First-principles data

When the reaction Si-C + H2O → Si-OH + H-C of one molecule with one Si-C bond in hydrogenated amorphous silicon carbonitride (a-SiCN:H, 21 at.% H, Si46N32C26H28 cell) (for one 2.08 Å bond taken as typical, with C (coordinated to 1 H and 3 Si, at 93°, 120° and 138° to the bond) displaced from the attacked Si (coordinated to 1 H, 1 N and 2 C)) is calculated with transition-state theory on r2SCAN+rVV10 (remark: not checked against measurements; the glass is a bond-switching model; no tunnelling or back reaction), the log₁₀ A (pre-exponential factor A in s⁻¹, with zero-point correction, 25 °C) is 13.4, the log₁₀ A (pre-exponential factor A in s⁻¹, with zero-point correction, 400 °C) is 13.1 and the log₁₀ A (pre-exponential factor A in s⁻¹, with zero-point correction, 900 °C) is 13.0.
When the reaction Si-O + H2 → Si-H + H-O of one molecule with one Si-O bond in Si2N2O glass (scissile bond of 1.63 Å chosen to give a low-energy transition structure, attacked Si center bearing 3 O and 1 N, departing O 2-fold coordinated by Si with a bond angle of 120°) is calculated with transition-state theory on r2SCAN+rVV10 (remark: not checked against measurements; a learned potential made the glass; the attacked bond doesn't fully break; no tunnelling or back reaction), the log₁₀ A (pre-exponential factor A in s⁻¹, with zero-point correction, 25 °C) is 11.7, the log₁₀ of the elementary-step rate constant in s⁻¹ once the molecule has reached the bond, at 400 °C is -1.2, the lg r at 400 °C (reaction frequency r per bond in s⁻¹, gas uptake equilibrated at 1 bar) is -5.5, the log₁₀ A (pre-exponential factor A in s⁻¹, with zero-point correction, 400 °C) is 11.5, the log₁₀ of the elementary-step rate constant in s⁻¹ once the molecule has reached the bond, at 900 °C is 4.1 and the lg r at 900 °C (reaction frequency r per bond in s⁻¹, gas uptake equilibrated at 1 bar) is -0.3.
We ran transition-state theory on r2SCAN+rVV10 on the reaction Si-O + HCl → Si-Cl + H-O of one molecule with one Si-O bond in Si32C16O48H32 model of organosilicate glass (SiCOH) in which one bridge in four is CH2 (scissile bond of 1.63 Å chosen to give a low-energy transition structure, attacked Si center bearing 3 O and 1 C, departing O 2-fold coordinated by Si with a bond angle of 130°) (remark: not checked against measurements; the glass is a bond-switching model; rough, as the saddle's unstable mode wasn't resolved; the attacked bond doesn't fully break; no tunnelling or back reaction) and found that its log₁₀ A (pre-exponential factor A in s⁻¹, with zero-point correction, 25 °C) is 11.1, its log₁₀ of the elementary-step rate constant in s⁻¹ once the molecule has reached the bond, at 400 °C is 1.6, its lg r at 400 °C (reaction frequency r per bond in s⁻¹, gas uptake equilibrated at 1 bar) is -1.8, its log₁₀ A (pre-exponential factor A in s⁻¹, with zero-point correction, 400 °C) is 11.4, its log₁₀ of the elementary-step rate constant in s⁻¹ once the molecule has reached the bond, at 900 °C is 5.9 and its lg r at 900 °C (reaction frequency r per bond in s⁻¹, gas uptake equilibrated at 1 bar) is 1.3.
We ran transition-state theory on r2SCAN+rVV10 on the reaction Si-CH3 + H2 → Si-H + CH4 of one molecule with one Si-CH3 bond in organosilicate glass (SiCOH) in porous form (methyl:Si = 2:3, cell formula Si27C18O45H54) (one bond chosen for a low TS, 1.84 Å long, coordination 3 O + 1 C at the attacked Si and 3 H + 1 Si at the leaving C, angles to the bond at that C 110°, 111°, 111°) (remark: not checked against measurements; the glass is a bond-switching model; other bonds change too; no tunnelling or back reaction) and found that its log₁₀ A (pre-exponential factor A in s⁻¹, with zero-point correction, 25 °C) is 8.3, its log₁₀ of the elementary-step rate constant in s⁻¹ once the molecule has reached the bond, at 400 °C is -13.8, its lg r at 400 °C (reaction frequency r per bond in s⁻¹, gas uptake equilibrated at 1 bar) is -15.6, its log₁₀ A (pre-exponential factor A in s⁻¹, with zero-point correction, 400 °C) is 8.3, its log₁₀ of the elementary-step rate constant in s⁻¹ once the molecule has reached the bond, at 900 °C is -4.5 and its lg r at 900 °C (reaction frequency r per bond in s⁻¹, gas uptake equilibrated at 1 bar) is -6.1.
When the reaction Si-Si + H2 → Si-H + H-Si of one molecule with one Si-Si bond in hydrogenated amorphous silicon carbide (SiC:H) with 42% H (modelled as Si40C44H60) (at one 2.28 Å bond picked as typical, with the attacked Si bonded to 2 C and 2 Si, and the leaving Si to 3 C and 1 Si at angles of 103°, 112° and 117° to the bond) is calculated with transition-state theory on r2SCAN+rVV10 (remark: not checked against measurements; the glass is a bond-switching model; other bonds change too; leaves out any barrier to the bond's final parting; no tunnelling or back reaction), the log₁₀ A (pre-exponential factor A in s⁻¹, with zero-point correction, 900 °C) is 10.6.
When the reaction Si-N + NH3 → Si-NH2 + H-N of one molecule with one Si-N bond in SiN:H (Si-rich, amorphous, H content 13 at.%, model Si52N56H16) (one typical site, r(Si–N) = 1.71 Å, CN of attacked Si = 1 H + 3 N, CN of leaving N = 3 Si, θ(Si–N–Si) = 115°, 118° from the reacting bond) is calculated with transition-state theory on r2SCAN+rVV10 (remark: not checked against measurements; the glass is a bond-switching model; other bonds change too; includes the molecule's move from another atom, where it may react more easily; the attacked bond doesn't fully break; no tunnelling or back reaction), the log₁₀ A (pre-exponential factor A in s⁻¹, with zero-point correction, 25 °C) is 14.8, the log₁₀ of the elementary-step rate constant in s⁻¹ once the molecule has reached the bond, at 400 °C is -4.0, the log₁₀ A (pre-exponential factor A in s⁻¹, with zero-point correction, 400 °C) is 13.8, the log₁₀ of the elementary-step rate constant in s⁻¹ once the molecule has reached the bond, at 900 °C is 3.3 and the log₁₀ A (pre-exponential factor A in s⁻¹, with zero-point correction, 900 °C) is 13.5.
When the reaction Si-O + H2O → Si-OH + H-O of one molecule with one Si-O bond in Si44O66 model of amorphous SiOₓ with x = 1.5 (at one Si–O bond (1.65 Å) chosen for its low-lying transition state, where the attacked Si has 3 O and 1 Si neighbors and the leaving O has 2 Si neighbors and a bond angle of 121°) is calculated with transition-state theory on r2SCAN+rVV10 (remark: not checked against measurements; the glass is a bond-switching model; the highest of 2 saddles; no tunnelling or back reaction), the log₁₀ A (pre-exponential factor A in s⁻¹, with zero-point correction, 25 °C) is 13.8, the log₁₀ of the elementary-step rate constant in s⁻¹ once the molecule has reached the bond, at 400 °C is 4.4, the lg r at 400 °C (reaction frequency r per bond in s⁻¹, gas uptake equilibrated at 1 bar) is 0.5, the log₁₀ A (pre-exponential factor A in s⁻¹, with zero-point correction, 400 °C) is 12.9, the log₁₀ of the elementary-step rate constant in s⁻¹ once the molecule has reached the bond, at 900 °C is 7.7 and the lg r at 900 °C (reaction frequency r per bond in s⁻¹, gas uptake equilibrated at 1 bar) is 2.5.
We ran transition-state theory on r2SCAN+rVV10 on the reaction B-C + NH3 → B-NH2 + H-C of one molecule with one B-C bond in a-SiBCN (8 at.% H, Si28B24N54C8H10 supercell) (at one 1.72 Å B–C bond selected for a low transition-state energy, attacked B coordinated by 1 N and 2 C, leaving C by 4 B at 87°, 109° and 119° to that bond) (remark: not checked against measurements; the glass is a bond-switching model; no tunnelling or back reaction) and found that its log₁₀ A (pre-exponential factor A in s⁻¹, with zero-point correction, 25 °C) is 14.9, its log₁₀ A (pre-exponential factor A in s⁻¹, with zero-point correction, 400 °C) is 13.9 and its log₁₀ A (pre-exponential factor A in s⁻¹, with zero-point correction, 900 °C) is 13.7.
When the reaction In-O + H2O → In-OH + H-O of one molecule with one In-O bond in InGaZnO4 glass (at one 2.09 Å bond picked as typical, with the attacked In bonded to 5 O, and the leaving O to 1 Ga, 1 Zn and 1 In at angles of 102° and 137° to the bond) is calculated with transition-state theory on r2SCAN+rVV10 (remark: not checked against measurements; a learned potential made the glass; other bonds change too; includes the molecule's move from another atom, where it may react more easily; rough, as the saddle's unstable mode wasn't resolved; the attacked bond doesn't fully break; no tunnelling or back reaction), the log₁₀ A (pre-exponential factor A in s⁻¹, with zero-point correction, 25 °C) is 13.0, the log₁₀ A (pre-exponential factor A in s⁻¹, with zero-point correction, 400 °C) is 13.1 and the log₁₀ A (pre-exponential factor A in s⁻¹, with zero-point correction, 900 °C) is 13.2.
We ran transition-state theory on r2SCAN+rVV10 on the reaction Si-O + H2O → Si-OH + H-O of one molecule with one Si-O bond in phosphosilicate glass (PSG) with P:Si = 1:8 (Si32P4O74 model) (at one 1.65 Å bond selected for low product energy, attacked Si coordinated by 4 O, leaving O by 1 P and 1 Si, Si–O–P angle 130°) (remark: not checked against measurements; the glass is a bond-switching model; rough, as the saddle's unstable mode wasn't resolved; no tunnelling or back reaction) and found that its log₁₀ A (pre-exponential factor A in s⁻¹, with zero-point correction, 900 °C) is 11.9.
We ran transition-state theory on r2SCAN+rVV10 on the reaction Si-N + NH3 → Si-NH2 + H-N of one molecule with one Si-N bond in Si4O5N2 glass (bond selected as typical, Si–N distance 1.71 Å, first shell of 4 N for the attacked Si and 3 Si for the leaving N, Si–N–Si angles involving the bond 113°, 129°) (remark: not checked against measurements; a learned potential made the glass; other bonds change too; includes the molecule's move from another atom, where it may react more easily; rough, as the saddle's unstable mode wasn't resolved; the attacked bond doesn't fully break; no tunnelling or back reaction) and found that its log₁₀ A (pre-exponential factor A in s⁻¹, with zero-point correction, 25 °C) is 13.6, its log₁₀ of the elementary-step rate constant in s⁻¹ once the molecule has reached the bond, at 400 °C is 3.3, its log₁₀ A (pre-exponential factor A in s⁻¹, with zero-point correction, 400 °C) is 13.0, its log₁₀ of the elementary-step rate constant in s⁻¹ once the molecule has reached the bond, at 900 °C is 7.3 and its log₁₀ A (pre-exponential factor A in s⁻¹, with zero-point correction, 900 °C) is 12.9.
We ran transition-state theory on r2SCAN+rVV10 on the reaction Si-H + H2O → Si-OH + H2 of one molecule with one Si-H bond in hydrogenated amorphous silicon carbonitride (a-SiCN:H, 39 at.% H, Si36N22C28H54 cell) (at one 1.48 Å bond picked for a low product, with the attacked Si bonded to 2 H, 1 N and 1 C, and the leaving H to 1 Si) (remark: not checked against measurements; the glass is a bond-switching model; no tunnelling or back reaction) and found that its log₁₀ A (pre-exponential factor A in s⁻¹, with zero-point correction, 25 °C) is 12.6, its log₁₀ of the elementary-step rate constant in s⁻¹ once the molecule has reached the bond, at 400 °C is -0.7, its lg r at 400 °C (reaction frequency r per bond in s⁻¹, gas uptake equilibrated at 1 bar) is -3.7, its log₁₀ A (pre-exponential factor A in s⁻¹, with zero-point correction, 400 °C) is 11.5, its log₁₀ of the elementary-step rate constant in s⁻¹ once the molecule has reached the bond, at 900 °C is 4.1 and its lg r at 900 °C (reaction frequency r per bond in s⁻¹, gas uptake equilibrated at 1 bar) is 0.3.
We ran transition-state theory on r2SCAN+rVV10 on the reaction Si-F + HF → Si-F + HF of one molecule with one Si-F bond in fluorosilicate glass (SiOF) with 7% F (modelled as Si36F8O68) (at one 1.58 Å bond picked for a low transition state, with the attacked Si bonded to F at 1.58, O at 1.60, O at 1.61 and O at 1.61 Å, and the leaving F to Si at 1.58 Å, the 1st of 2 such) (remark: not checked against measurements; the glass is a bond-switching model; no tunnelling or back reaction) and found that its log₁₀ A (pre-exponential factor A in s⁻¹, with zero-point correction, 900 °C) is 12.3.
We ran transition-state theory on r2SCAN+rVV10 on the reaction B-O + NH3 → B-NH2 + H-O of one molecule with one B-O bond in BSG (Si30B8O72, B:Si = 4:15) (attack on B in one BO3 unit, breaking a representative 1.36 Å bond to the O that bridges 1 B and 1 Si at 125°) (remark: not checked against measurements; the glass is a bond-switching model; no tunnelling or back reaction) and found that its log₁₀ A (pre-exponential factor A in s⁻¹, with zero-point correction, 900 °C) is 13.8.
When the reaction Si-CH3 + H2O → Si-OH + CH4 of one molecule with one Si-CH3 bond in carbon-doped oxide (SiCOH) with one CH3 per Si (amorphous Si22C22O33H66 model) (at a typical Si–C linkage of 1.84 Å, target Si bonded to 3 O and 1 C, leaving C to 3 H and 1 Si, with Si–C–X angles of 111°, 111° and 111°) is calculated with transition-state theory on r2SCAN+rVV10 (remark: not checked against measurements; the glass is a bond-switching model; no tunnelling or back reaction), the log₁₀ A (pre-exponential factor A in s⁻¹, with zero-point correction, 25 °C) is 13.8, the log₁₀ of the elementary-step rate constant in s⁻¹ once the molecule has reached the bond, at 400 °C is -4.9, the lg r at 400 °C (reaction frequency r per bond in s⁻¹, gas uptake equilibrated at 1 bar) is -8.0, the log₁₀ A (pre-exponential factor A in s⁻¹, with zero-point correction, 400 °C) is 12.6, the log₁₀ of the elementary-step rate constant in s⁻¹ once the molecule has reached the bond, at 900 °C is 2.2 and the lg r at 900 °C (reaction frequency r per bond in s⁻¹, gas uptake equilibrated at 1 bar) is -2.3.
We ran transition-state theory on r2SCAN+rVV10 on the reaction Si-N + NH3 → Si-NH2 + H-N of one molecule with one Si-N bond in a-SiOCN (11 at.% H, Si40O40N18C10H14 supercell) (one typical site, r(Si–N) = 1.77 Å, CN of attacked Si = 1 O + 3 N, CN of leaving N = 3 Si, θ(Si–N–Si) = 119°, 122° from the reacting bond) (remark: not checked against measurements; the glass is a bond-switching model; the highest of 2 saddles; no tunnelling or back reaction) and found that its log₁₀ A (pre-exponential factor A in s⁻¹, with zero-point correction, 25 °C) is 12.9, its log₁₀ of the elementary-step rate constant in s⁻¹ once the molecule has reached the bond, at 400 °C is -11.2, its lg r at 400 °C (reaction frequency r per bond in s⁻¹, gas uptake equilibrated at 1 bar) is -15.0, its log₁₀ A (pre-exponential factor A in s⁻¹, with zero-point correction, 400 °C) is 12.0, its log₁₀ of the elementary-step rate constant in s⁻¹ once the molecule has reached the bond, at 900 °C is -1.6 and its lg r at 900 °C (reaction frequency r per bond in s⁻¹, gas uptake equilibrated at 1 bar) is -6.6.
We ran transition-state theory on r2SCAN+rVV10 on the reaction Si-H + HF → Si-F + H2 of one molecule with one Si-H bond in amorphous SiN:H containing 20 at.% hydrogen (modeled as Si44N62H26) (one bond (1.47 Å) selected as representative, nearest neighbors of the attacked Si: H 1.47 Å, N 1.74 Å, N 1.75 Å, N 1.77 Å, leaving H bonded to 1 Si) (remark: not checked against measurements; the glass is a bond-switching model; no tunnelling or back reaction) and found that its log₁₀ A (pre-exponential factor A in s⁻¹, with zero-point correction, 900 °C) is 13.0.
We ran transition-state theory on r2SCAN+rVV10 on the reaction Si-O + NH3 → Si-NH2 + H-O of one molecule with one Si-O bond in bond-switching model of amorphous SiO2 at normal density (attack on Si bonded to 4 O, cleaving one 1.64 Å bond to O that bridges 2 Si at 143°, site chosen for low product energy) (remark: not checked against measurements; the glass is a bond-switching model; rough, as the saddle's unstable mode wasn't resolved; no tunnelling or back reaction) and found that its log₁₀ A (pre-exponential factor A in s⁻¹, with zero-point correction, 25 °C) is 10.1, its log₁₀ of the elementary-step rate constant in s⁻¹ once the molecule has reached the bond, at 400 °C is 1.7, its lg r at 400 °C (reaction frequency r per bond in s⁻¹, gas uptake equilibrated at 1 bar) is -1.0, its log₁₀ A (pre-exponential factor A in s⁻¹, with zero-point correction, 400 °C) is 10.1, its log₁₀ of the elementary-step rate constant in s⁻¹ once the molecule has reached the bond, at 900 °C is 5.2 and its lg r at 900 °C (reaction frequency r per bond in s⁻¹, gas uptake equilibrated at 1 bar) is 1.6.
When the reaction P-O + H2 → P-H + H-O of one molecule with one P-O bond in BPSG (Si28B6P4O75 model, Si:B:P = 14:3:2) (attack on P in one PO4 unit, breaking a representative 1.56 Å bond to the O that bridges 1 P and 1 Si at 143°) is calculated with transition-state theory on r2SCAN+rVV10 (remark: not checked against measurements; the glass is a bond-switching model; other bonds change too; the highest of 2 saddles; the H passes by way of another atom; a higher saddle may lie on the way; no tunnelling or back reaction), the log₁₀ A (pre-exponential factor A in s⁻¹, with zero-point correction, 25 °C) is 13.1, the log₁₀ of the elementary-step rate constant in s⁻¹ once the molecule has reached the bond, at 400 °C is -1.5, the lg r at 400 °C (reaction frequency r per bond in s⁻¹, gas uptake equilibrated at 1 bar) is -10.1, the log₁₀ A (pre-exponential factor A in s⁻¹, with zero-point correction, 400 °C) is 12.6, the log₁₀ of the elementary-step rate constant in s⁻¹ once the molecule has reached the bond, at 900 °C is 4.3 and the lg r at 900 °C (reaction frequency r per bond in s⁻¹, gas uptake equilibrated at 1 bar) is -3.0.
When the reaction Hf-O + H2O → Hf-OH + H-O of one molecule with one Hf-O bond in HfSiO4 glass (bond selected as typical, Hf–O distance 2.07 Å, first shell of 6 O for the attacked Hf and 3 Hf for the leaving O, Hf–O–Hf angles involving the bond 98°, 138°) is calculated with transition-state theory on r2SCAN+rVV10 (remark: not checked against measurements; a learned potential made the glass; other bonds change too; includes the molecule's move from another atom, where it may react more easily; the attacked bond doesn't fully break; no tunnelling or back reaction), the log₁₀ A (pre-exponential factor A in s⁻¹, with zero-point correction, 25 °C) is 14.6, the log₁₀ A (pre-exponential factor A in s⁻¹, with zero-point correction, 400 °C) is 13.5 and the log₁₀ A (pre-exponential factor A in s⁻¹, with zero-point correction, 900 °C) is 13.1.
When the reaction Si-C + NH3 → Si-NH2 + H-C of one molecule with one Si-C bond in hydrogen-free a-SiOC containing 9 at.% carbon (Si42C10O64 cell) (at one 2.05 Å Si–C bond selected for a low transition-state energy, attacked Si coordinated by 2 O and 2 C, leaving C by 4 Si at 100°, 101° and 113° to that bond) is calculated with transition-state theory on r2SCAN+rVV10 (remark: not checked against measurements; the glass is a bond-switching model; no tunnelling or back reaction), the log₁₀ A (pre-exponential factor A in s⁻¹, with zero-point correction, 25 °C) is 14.3, the log₁₀ of the elementary-step rate constant in s⁻¹ once the molecule has reached the bond, at 400 °C is 6.1, the lg r at 400 °C (reaction frequency r per bond in s⁻¹, gas uptake equilibrated at 1 bar) is 2.2, the log₁₀ A (pre-exponential factor A in s⁻¹, with zero-point correction, 400 °C) is 13.2, the log₁₀ of the elementary-step rate constant in s⁻¹ once the molecule has reached the bond, at 900 °C is 8.8 and the lg r at 900 °C (reaction frequency r per bond in s⁻¹, gas uptake equilibrated at 1 bar) is 3.2.
We ran transition-state theory on r2SCAN+rVV10 on the reaction Si-O + H2O → Si-OH + H-O of one molecule with one Si-O bond in Y2Si2O7 glass (one site chosen for a low-lying TS, bond length 1.62 Å, attacked Si neighbors: 4 O, leaving O neighbors: 1 Si + 2 Y, angles to the bond: 94°, 126°) (remark: not checked against measurements; a learned potential made the glass; other bonds change too; includes the molecule's move from another atom, where it may react more easily; the attacked bond doesn't fully break; no tunnelling or back reaction) and found that its log₁₀ A (pre-exponential factor A in s⁻¹, with zero-point correction, 25 °C) is 12.8, its log₁₀ A (pre-exponential factor A in s⁻¹, with zero-point correction, 400 °C) is 12.8 and its log₁₀ A (pre-exponential factor A in s⁻¹, with zero-point correction, 900 °C) is 12.8.
When the reaction Si-Si + HF → Si-F + H-Si of one molecule with one Si-Si bond in Si40O70 model of amorphous SiOₓ with x = 1.75 (local geometry of one site picked for a low-lying saddle point: 2.37 Å bond from the attacked Si (bound to 3 O, 1 Si) to the leaving Si (bound to 3 O, 1 Si, angles to the bond 107°, 110° and 112°)) is calculated with transition-state theory on r2SCAN+rVV10 (remark: not checked against measurements; the glass is a bond-switching model; other bonds change too; the highest of 2 saddles; a higher saddle may lie on the way; no tunnelling or back reaction), the log₁₀ A (pre-exponential factor A in s⁻¹, with zero-point correction, 25 °C) is 14.0, the log₁₀ of the elementary-step rate constant in s⁻¹ once the molecule has reached the bond, at 400 °C is 1.8, the lg r at 400 °C (reaction frequency r per bond in s⁻¹, gas uptake equilibrated at 1 bar) is -1.4, the log₁₀ A (pre-exponential factor A in s⁻¹, with zero-point correction, 400 °C) is 13.1, the log₁₀ of the elementary-step rate constant in s⁻¹ once the molecule has reached the bond, at 900 °C is 6.4 and the lg r at 900 °C (reaction frequency r per bond in s⁻¹, gas uptake equilibrated at 1 bar) is 1.7.
We ran transition-state theory on r2SCAN+rVV10 on the reaction In-O + H2O → In-OH + H-O of one molecule with one In-O bond in amorphous In2O3 (at one 2.02 Å bond picked for a low transition state, with the attacked In bonded to 6 O, and the leaving O to 3 In at angles of 98° and 138° to the bond) (remark: not checked against measurements; a learned potential made the glass; other bonds change too; rough, as the saddle's unstable mode wasn't resolved; the attacked bond doesn't fully break; no tunnelling or back reaction) and found that its log₁₀ A (pre-exponential factor A in s⁻¹, with zero-point correction, 25 °C) is 12.5, its log₁₀ A (pre-exponential factor A in s⁻¹, with zero-point correction, 400 °C) is 12.9 and its log₁₀ A (pre-exponential factor A in s⁻¹, with zero-point correction, 900 °C) is 13.1.